DFT results

We ran a photovoltaic cell's simulation (drift-diffusion, with HSE06's gap and AMSET on r2SCAN's bands) on tetragonal ordered In0.375Al0.625As (P-4, tetragonal) (light: lamp, lifetime: 1, gap: HSE06, bands: semilocal) and found that its η_cell under lamp irradiation is 30.8 %, its open-circuit voltage under lamp illumination is 0.89 V, its Jsc/Pin under the lamp is 437 mA/W and its fill factor (FF) under the lamp is 80 %.

When HgZn3Se4 (I-42m) (light: lamp, lifetime: 1, gap: HSE06, bands: semilocal, shift: 0.18) is calculated with a photovoltaic cell's simulation (drift-diffusion from r2SCAN+rVV10 and HSE06, with an input set by hand) (remark: with an input set by hand), the η_cell under lamp irradiation is 31.3 %, the open-circuit voltage under lamp illumination is 0.87 V, the Jsc/Pin under the lamp is 460 mA/W and the fill factor (FF) under the lamp is 78 %.